PBEsol run on Mn4Cr3 (I4/mmm, No. 139) finished: volume per atom = 11 Å³/atom
r2SCAN run on RhNaF6 (R-3, No. 148) finished: magnetization M = 0.2 μ_B/atom
r2SCAN+D3(BJ) run on Au2CaGeS2Se2 (C2, No. 5), +1.2% biaxial strain in the (100) plane finished: hole eff. mass (directional harmonic avg.) = 0.599 m₀, strain energy Es = 0.942 meV per atom, mean in-plane stress σ∥ (positive = tensile) = 0.538 GPa
HSE06 run on IrCoCu2Al6 (P3m1) finished: theoretical band gap = 0.0 eV
PET-OMAD-S+D3(BJ) (machine-learned potential) run on C8H4N2S2 (P21/c, No. 14), at 6 GPa finished: lowest optical-branch frequency at the BZ center (negative for an imaginary mode) = 45.12 cm^-1
vdW-DF-cx run on Ni5Y2Si2 (P4/mmm, No. 123) finished: volume per atom = 14 Å³/atom
HSE06 run on AuCoCaSi2 (I-4m2, No. 119) finished: magnetization M = 0.4 μ_B/atom
PET-OMat-S (machine-learned potential) run on Al2W3Nb2Ta (C2, No. 5) finished: E_f = -0.1 eV atom⁻¹
LDA run on NiIrCoTa (Pmmm, No. 47) finished: volume per atom = 13 Å³/atom
DD-PBE0 run on Sr2MgH6 (P-3m1), -1% uniaxial strain along [11-20] finished: theoretical band gap = 4.1 eV
OFR2 run on Sb2AlNAs2 (P-3m1, No. 164) finished: volume per atom = 19 Å³/atom
PBEsol run on Hf3TaTi4 (P4/mmm) finished: mass density = 10.15 g/cm3, avg. NN distance rNN = 2.826 Å, a-axis lattice constant = 3.461 Å, lattice parameter c = 12.40 Å, average distance from the Ti site to its first coordination shell = 3.010 Å